Calculated properties

compound, space group, case, method, remark, result
calcium ruthenium boride CaRuB, "P4/nmm, #129", "neutral interstitial Ru (Ru_i), 24-atom cell", HSEsol, -, DOS near E_F (about ±0.4 eV) 0.411 states/eV per atom
cobalt tin fluoride CoSnF6, "R-3, #148", "Mn substitutional on Co (MnCo), 1 in 4", PBEsol, -, total spin moment per cell 14 Bohr magnetons; maximum atom-resolved spin moment 4.292 Bohr magnetons
calcium lithium arsenide CaLi4As2, "C2/m, #12", -, PBEsol, doubtful, electron band mass 0.38 m_e
hafnium titanium niobium nitride HfTi2NbN4, "P4mm, #99", "B substitutional on N (BN) (next to 1 Hf, 4 Nb and 1 Ti), 1 in 16", PBEsol, -, DOS near E_F (about ±0.4 eV) 0.407 states/eV per atom
double perovskite GeLa2MgO6, -, "Hf substitutional on La (HfLa), 1 in 8", optB88-vdW, -, computed largest gap near E_F 4.318 eV; computed electronic gap between occupied and empty levels 0.000 eV
Fe7Ni2, P-3m1, "(0001) surface, 21.9 Å film", r2SCAN, -, net spin moment 2.4 Bohr magnetons per atom
HfMoN2, Pnma, "(010) surface, 4.5 Å film", PBEsol, -, E_surf 2.6 J/m²
barium osmium iron oxide BaOsFeO6, "P312, #149", "(11-20) slab, 7.6 Å film", PBEsol, -, E_vac − E_VBM 5.2 eV
CGaTa2 MAX phase, -, "Mn substitutional on Ta (MnTa), 1 in 16", r²SCAN+rVV10, -, DOS near E_F (about ±0.4 eV) 0.330 states/eV per atom; spin polarization near the Fermi level 2.05 %; total spin moment per cell 3.59 Bohr magnetons; maximum atom-resolved spin moment 3.379 Bohr magnetons
IMgO6Tl(11-20) surface, "P312, #149", 10.4 Å film, optPBE-vdW, -, E_vac − E_VBM 7.8 eV
ScTi5Zn7 intermetallic, "R3m, #160", -, r2SCAN, doubtful, enthalpy of formation -0.2 eV per atom
RhPt5 intermetallic, "Cmmm, #65", "(100) slab, 3.9 Å film", PBEsol, doubtful, DOS near E_F (about ±0.2 eV) 1.614 states/eV per atom
GeRu2SiY(100) surface, "I4mm, #107", 8.3 Å film, HSE06, doubtful: it includes the strain energy of another functional's geometry, E_surf 2.3 J/m²
N8Si3Zr3, "R3, #146", "O substitutional on N (ON) (next to 3 Zr), 1 in 16", MACE-MPA-0 (machine-learned potential), -, energy of substitution -3.4 eV
copper zirconium sulfide Cu2ZrS3, "P21/m, #11", -, r²SCAN+D3(BJ)-ATM+SOC, doubtful: it includes the strain energy of another functional's geometry, enthalpy of formation -1.0 eV per atom
ordered InP0.75As0.25, "Pm, #6", "Si substitutional on In (SiIn) (site 1 of 8), 1 in 16", HSE06, doubtful, computed largest gap near E_F 0.791 eV; total spin moment per cell 0.250 Bohr magnetons; maximum atom-resolved spin moment 0.034 Bohr magnetons